Computed values

Formula; Space group; Method; Result
Ba2CrF6; Cmce; r2SCAN+U; "opposite-spin valence band edge below the VBM 4.56 eV; opposite-spin conduction band edge above the CBM 0.50 eV"
Li6NBr3; P21/c; HSE06; calculated bandgap 3.48 eV
TiCr2Pt9; P4/mmm; r2SCAN; "modulus of the Cr atomic spin moment with SO coupling 3.18 μB; total ms (with SOC) 6.08 μB per formula unit"
Sr4Ni3C5; C2/m; r2SCAN; product of resistivity and electron mean free path along the least favourable axis 191 ×10⁻¹⁶ Ω m²
LaAu5Ga2Sn; P4/mmm; r2SCAN; "C11 126 GPa; C12 68.4 GPa; C13 96.1 GPa; C33 131 GPa; C44 26.0 GPa; C66 15.9 GPa"
Sr2NiCuN; P4/mmm; r2SCAN; "Bader volume averaged over Sr sites 19.1 Å³; Bader volume averaged over Ni sites 19.5 Å³; Bader volume averaged over Cu sites 29.7 Å³; Bader volume averaged over N sites 14.2 Å³"
V3CrC; C2/m; r2SCAN; bulk modulus B 183 GPa
C9H18S2Te; P2_1; r2SCAN+rVV10; "electron effective mass for density of states calculations 4.3 m₀; conduction band effective density of states Nc at 300 K 2.2e+20 per cm³; splitting between the lowest and second-lowest conduction bands 0.09 eV; valence-band hole effective mass 5.8 m₀; hole DOS mass mdh 7.6 m₀; effective valence band density of states (300 K) 5.3e+20 per cm³"
La2MgSn2; P4/mbm; r2SCAN; "n(Sn 5p) per atom summed over filled states 3.1; occupied Sn 5p band center relative to the Fermi level -2.02 eV"
K2S; P6_3/mmc; r2SCAN+rVV10 shifted to the HSE06 gap; "static refractive index n(0) 1.88; ε∞ 3.53; 589 nm refractive index 1.95; long-wavelength birefringence 0.030; birefringence (λ = 589 nm) 0.032; Abbe number 17"
Rb2GeBr6; Fm-3m; r2SCAN+SOC; "spin-orbit splitting energy Δ0 of the valence band 0.33 eV; spin splitting ΔEVB 0.00 meV; spin-splitting parameter α of the valence band 0.00 eV Å; conduction-band spin splitting 0.00 meV; coefficient α of the linear-in-k spin splitting in the conduction band 0.00 eV Å"
zincblende LaN; -; r2SCAN+SOC; "spin splitting ΔEVB 0.00 meV; conduction-band spin splitting 0.00 meV"
Cs2LiNiCl6; P-3m1; r2SCAN+U+rVV10; "EFG tensor eigenvalue Vzz for Cl 16.8 ×10²¹ V/m²; η of the EFG at Cl 0.13; magnitude of e²qQ/h at the Cl site 33.2 MHz; frequency of the uppermost Cl NQR line 16.7 MHz"
DyCrO4; I4122; r2SCAN+U; "effective mass of electrons in the (001) plane 7.0 m₀; electron mass parallel to the c-axis 2.2 m₀"
Ba3ScNb2O9; P-3m1; r2SCAN; "plasma energy 2.77 eV; vF,rms 4.19 ×10⁵ m/s; bulk resistivity × electron mean free path 27.0 ×10⁻¹⁶ Ω m²; lowest Drude plasma frequency 2.68 eV; ωp,max 2.81 eV; ρλ product along the best axis 26.6 ×10⁻¹⁶ Ω m²"
Ca2PtCu; Amm2; r2SCAN; "spectral reflectance R(λ) at 450 nm 49 %; spectral reflectance R(λ) at 550 nm 50 %; spectral reflectance R(λ) at 633 nm 49 %; spectral reflectance R(λ) at 650 nm 49 %"